Computed values

## amorphous InGaZnO4 (a-InGaZnO4), Zn atom (bonded to 4 O; 2.78 Å from the defect) at an O vacancy holding one H (charge +1; as H on metal; the missing O was bonded to 1 Ga and 2 Zn; nearest metals Zn at 1.9 Å, Zn at 2.1 Å, Ga at 2.1 Å, Zn at 2.8 Å and In at 3.3 Å)
r2SCAN results
remark: such values missed their lab check; a learned potential made the glass; includes a lasting rearrangement of the glass
electric quadrupole interaction constant C_Q(⁶⁷Zn): 8.3 MHz
quadrupole asymmetry parameter η: 0.48